First-principles data

compound; space group; system; theory; computed smallest direct gap [eV]; expt.
zinc-blende GaAs; -; +1.2% uniaxial strain along [110]; HSE06@PBE; 1.022; unstrained GaAs (F-43m): band gap = 1.43 eV (bulk)
TlYSe2; R-3m; -; GW (G0W0@PBE); 2.680; -
Na2HgI4; P-42m; on the lattice of Ag2HgI4; DFT (r2SCAN); 2.143; -
GaBP2; P3m1; -; DFT (PBEsol); 0.999; -